First-principles data

## H_O defect, a single H in place of O, in a-InGaZnO4, site average
DD-PBE0 results
remark: a learned potential made the glass; not checked against measurements
reaction energy per H of filling the vacancy from H2 gas (negative if favourable) (charge 0 when empty and +1 when filled, Fermi level at the conduction band minimum): -0.14 eV
reaction energy per H of filling the vacancy from H2 gas (negative if favourable) (charge +2 when empty and +1 when filled, Fermi level at the conduction band minimum): -0.91 eV

## LuNiC2 (Amm2, #38), r2SCAN-relaxed structure, a < b < c
DFT (r2SCAN) results
remark: the lattice has imaginary phonons at 295 K in one or more functionals
ballistic conductance per area (across the (111) plane): 0.433 ×10¹⁵ S/m²

## dissociative ionization of gas-phase CH3Br by electron impact to give CH3⁺ + Br + 2e⁻
r2SCAN-D4//ωB97X-D3(BJ) results
thermochemical threshold energy at 0 K: 12.97 eV

## wurtzite GaN (P63mc), Mo on Ga's site, net spin 1 μB at charge +2 and 2 μB at charge +1
hybrid DFT (HSE06) results
remark: such values missed their lab check
relaxation energy (charge +2, from the geometry of charge +1): 0.63 eV
Huang Rhys factor (charge +2, from the geometry of charge +1): 10
effective phonon energy (charge +2, along the +2/+1 configuration coordinate): 57 meV
relaxation energy (charge +1, from the geometry of charge +2): 0.63 eV
Huang Rhys factor (charge +1, from the geometry of charge +2): 10
effective phonon energy (charge +1, along the +2/+1 configuration coordinate): 56 meV

## additional La atom in phosphosilicate glass (PSG) containing one P atom for every eight Si atoms, charge state +1, averaged over cells
PBEsol on r2SCAN geometries results
remark: not checked against measurements; the glass is a bond-switching model; a lower path may be missing; a saddle is unconfirmed
barrier to migrate 10 Å from its lowest site: 2.59 eV

## clean W(110) vs. amorphous SiO2 with 4.1 OH/nm², initial uptake of HfCl4 after the inhibitor CF3COOH (100 Pa; a layer with a one-molecule gap in each cell wherever it stays), precursor pressure of 10 Pa
transition-state theory on r2SCAN+rVV10 (no better than guessing on published processes) results
remark: this method missed its lab check on sticking probabilities; first steps on ideal surfaces, not a film's selectivity; one patch of a glass that a learned potential made; the slab has a lower form; this approach missed its lab check on selectivity; uptake on W(110) is rough
log10 of the uptake rate on W(110) over that on SiO2 (150 °C): 0.0
log10 of the uptake rate on W(110) over that on SiO2 (250 °C): 0.0

## oxygen-vacancy–hydrogen complex near the amorphous SiO2/amorphous InGaZnO4 interface (model no. 2), z = 5.7 Å into amorphous SiO2, with z = 0 at interface 1
DFT (r2SCAN) results
remark: one site in one model; one charge is only metastable; the same calculation in HSE06 missed its lab check
transition level above valence band of amorphous InGaZnO4 (+1/0): 2.35 eV

## the reaction SiH2OC(CH3)(CHC(CH3)(O))* → acac* + SiH2* on Co/Si-terminated CoSi(100), acac: acetylacetonate
rev-vdW-DF2 results
remark: this method missed its lab check; further bonds break past the saddle
activation barrier from the adsorbed reactant: 1.16 eV

## Mo(cyclo[CCHCHCHCH]) adsorbed on Si-terminated Mo3Si(110)
optB88-vdW//rev-vdW-DF2 results
remark: the same calculation in rev-vdW-DF2 missed its lab check
formation energy (against Mo(s), CH4(g) and H2(g)): 4.90 eV

## alpha-quartz silicon dioxide, F on the O site (F_O), net charge -1 e
DFT (r2SCAN) results
Bader charge of Si (one atom 1.2 Å from the defect's centre): 2.87 e
Bader charge of Si (one atom 2.0 Å from the defect's centre): 2.08 e
Bader charge of O (one atom 2.2 Å from the defect's centre): -1.61 e
Bader charge of O (one atom 2.4 Å from the defect's centre): -1.61 e
Bader charge of O (one atom 2.6 Å from the defect's centre): -1.62 e
Bader charge of O (one atom 2.9 Å from the defect's centre): -1.61 e

## reactant complex of the gas-phase protolysis MnCp2 + N2H4 → Mn(NH2NH)Cp + CpH, sextet
r2SCAN-D4//ωB97X-D3(BJ) results
remark: not checked against measurements; a ground state's spin is unsure
enthalpy at 298 K relative to the separated reactants: -49.1 kJ/mol

## non-crystalline SiCN hydrogenated to 39 at.% H (cell formula Si36N22C28H54), one He atom, at the bottleneck of one simulation cell, centered 1.96 Å from the nearest atom of the unperturbed glass, shortest guest–host contact He···H 2.09 Å
rev-vdW-DF2 on r2SCAN+rVV10 geometries results
remark: not checked against measurements; the glass is a bond-switching model
barrier to permeation (highest point of the easiest path through the glass, relative to the free gas): 0.11 eV
barrier to diffusion (highest point of the easiest path through the glass, relative to the lowest site): 0.15 eV

## gaseous GeHBr, name: bromogermylene
ωB97M-V without VV10//ωB97X-D3(BJ) results
dipole moment: 1.92 D

## the gas-phase dissociative ionization e⁻ + TeOCl → TeCl + O⁺ + 2 e⁻
B2GP-PLYP-D3(BJ)//ωB97X-D3(BJ) results
remark: not checked against measurements
thermochemical threshold energy at 0 K: 17.19 eV

## RuO(OH)* + H* → RuO* + H2O* on Al-terminated RuAl(100)
harmonic transition-state theory on rev-vdW-DF2 results
remark: this method missed its lab check on barriers; a lower path, on which other bonds change too, may exist; a lower minimum than the products' lies just after the saddle; only an estimate, as no saddle converged
log10 of the backward rate constant in s⁻¹ (300 °C, per site at unit coverages): 13.0

## elemental silicon (Si) (Fd-3m, #227), Ga dopant on the Si lattice site at the Shockley partial with 90° between its line and Burgers vector, Burgers vector 1/6⟨112⟩, line along ⟨110⟩, glide plane (111), core structure: glide set, with the single-period reconstruction, one defect per 15.4 Å of line
DFT (r2SCAN) results
distance from Ga to its nearest atom (at the core, charge -1): 2.4 Å
Löwdin charge of Ga (at the core, charge -1): -0.24 e
distance of its best site from the core's centre (charge -1): 3.5 Å
excess Voronoi volume of its best site in the clean core (charge -1): 6.3 %

## 4H-SiC (P63mc), As on Si's site next to a vacancy of Si, 4H polytype, charge -2, spin 1/2, on the quasi-cubic site of Si and the quasi-cubic site of Si, about C1 symmetry, nucleus: C with 4 Si at 1.87 to 1.91 Å, 2.92 Å from the atom with the most spin
hybrid DFT (HSE06) results
isotropic ¹³C hyperfine coupling a: 17.5 MHz
axial ¹³C hyperfine coupling b (A∥ = a + 2b): 3.48 MHz
net spin on the atom (in its Voronoi cell): 0.032 electrons
net s spin on the atom (in its PAW sphere): 0.003 electrons
net p spin on the atom (in its PAW sphere): 0.017 electrons

## Co substituting for Ni at the Σ3 (112)[1-10] symmetric tilt grain boundary in CsCl-type NiAl, boundary loaded with 1.24 solute atoms per nm²
r2SCAN + Landauer transport results
remark: this method missed its lab check on pure metals' clean boundaries; the solute hardly binds there; the solute's site lies off the boundary plane; the functionals differ widely on the added resistance; what a magnetic solute adds depends strongly on the functional; the functionals differ on the solute's moment; may not be converged
specific resistance of one spin channel alone (spin up): 0.586 fΩ m²
specific resistance of one spin channel alone (spin down): 0.918 fΩ m²

## the reaction CH3C(NH)NH2* → CH3C(N)NH2* + H* on Co(0001)
RPBE//rev-vdW-DF2 results
remark: not checked against measurements
reaction energy (each species adsorbed separately): -0.80 eV

## an isolated pair of neutral Cr and Mn atoms, lowest electronic state found
scalar-relativistic r2SCAN results
highest occupied orbital energy (0.2 Å apart): -5.08 eV
highest occupied orbital energy (0.25 Å apart): -5.18 eV
highest occupied orbital energy (0.3 Å apart): -5.79 eV
highest occupied orbital energy (0.35 Å apart): -6.53 eV
highest occupied orbital energy (0.4 Å apart): -5.61 eV
highest occupied orbital energy (0.45 Å apart): -4.24 eV

## free pair of neutral germanium and tin atoms, lowest-energy electronic solution found, vs. two non-interacting atoms
scalar-relativistic LDA results
remark: not checked against measurements
interaction energy (2.2 Å apart): -2.933 eV

## Heusler Cu2HfAl
PBEsol + Boltzmann transport with electron-phonon scattering results
remark: the same calculation in r2SCAN missed its lab check on Hall coefficients for a constant mean free path
ordinary weak-field Hall coefficient at 295 K (negative if electron-like): -2.49 ×10⁻¹⁰ m³/C
phonon-limited Hall mobility at 295 K: 19 cm²/(V s)

## amorphous-phase In2O3, O atom (bonded to 4 In; 3.14 Å from the defect) at an O vacancy (charge 0; the missing O was bonded to 4 In; nearest metals In at 2.0 Å, In at 2.0 Å, In at 2.4 Å, In at 2.7 Å and In at 4.0 Å)
LAK on r2SCAN geometries results
remark: such values missed their lab check; a learned potential made the glass; it may ionize in a larger cell
quadrupole coupling C_Q of ¹⁷O: 0.80 MHz

## gaseous RuF2Cl, name: chlorodifluororuthenium
r2SCAN-D4//ωB97X-D3(BJ) results
remark: not checked against measurements
vertical ionization energy: 9.94 eV
vertical electron affinity: 2.49 eV
adiabatic electron affinity: 2.83 eV
anion vertical detachment energy: 3.64 eV

## gas-phase reaction e + FeH(CO) → CO⁺ + FeH + 2e
B2GP-PLYP-D3(BJ)//ωB97X-D3(BJ) results
remark: not checked against measurements; spin-contaminated
thermochemical threshold energy at 0 K: 15.97 eV

## tetragonal PbTiO3 (P4mm), Y on Pb's site
DD-RSH-CAM results
distance from the Y atom to its nearest neighbour, O (charge +1): 2.31 Å
displacement of the Y atom from the lattice site (charge +1): 0.14 Å
distance from the Y atom to its nearest neighbour, O (charge 0): 2.30 Å
displacement of the Y atom from the lattice site (charge 0): 0.17 Å

## 5-layer stack of WSe2 in AbA BcB AbA BcB CbC stacking, stacking written from the bottom layer up, anion sites capitalized
HSE06 on r2SCAN+rVV10 geometries results
remark: not checked against measurements
mean electrostatic potential at layer 2's atoms minus layer 1's (from the bottom): -36.0 mV
mean electrostatic potential at layer 3's atoms minus layer 2's (from the bottom): 44.0 mV
mean electrostatic potential at layer 4's atoms minus layer 3's (from the bottom): -44.7 mV
mean electrostatic potential at layer 5's atoms minus layer 4's (from the bottom): -8.2 mV

## free pair of neutral ruthenium and iridium atoms, lowest electronic state found, head-on collision, vs. center-of-mass energy
scalar-relativistic LDA results
remark: not checked against measurements
distance of closest approach (at 300 eV): 0.954 Å
distance of closest approach (at 1000 eV): 0.728 Å
distance of closest approach (at 3000 eV): 0.535 Å

## GeH⁻ formation by electron attachment to gas-phase GeHF with loss of a neutral fluorine atom
B2GP-PLYP-D3(BJ)//ωB97X-D3(BJ) results
remark: not checked against measurements
thermochemical threshold energy at 0 K: 4.19 eV

## wurtzite AlN in which Ca replaces 18.8% of the cations and 6.25% of the N sites are left vacant for charge compensation, stress-free, Al39Ca9N45 SQS supercell, one configuration, monodomain
DFT-LDA results
remark: the same calculation in r2SCAN+rVV10 missed its lab check
piezoelectric constant d33: 9.6 pm/V
piezoelectric constant d31: -3.6 pm/V
piezoelectric constant d15: -3.7 pm/V
piezoelectric constant d33,f of a clamped film (along c): 6.14 pm/V

## the reaction Ta(NH3)Cl3* → Ta(NH2)Cl3* + H* on N-terminated ε-TaN(10-11)
harmonic transition-state theory on r2SCAN+rVV10//rev-vdW-DF2 results
remark: the same calculation in rev-vdW-DF2 missed its lab check on barriers; further bonds break past the saddle
log10 of the forward rate constant in s⁻¹ (200 °C): 6.2
log10 of the forward rate constant in s⁻¹ (300 °C): 7.2
log10 of the forward rate constant in s⁻¹ (400 °C): 8.0
log10 of the backward rate constant in s⁻¹ (300 °C, per site at unit coverages): -4.7

## reaction CH3C(CH2)C(CH2)(CH3)O* + O* → CH3C(CH2)(O)C(CH2)CH2* + OH* on the Ru(10-11) surface
RPBE//rev-vdW-DF2 results
remark: not checked against measurements
reaction energy (each species adsorbed separately): 0.29 eV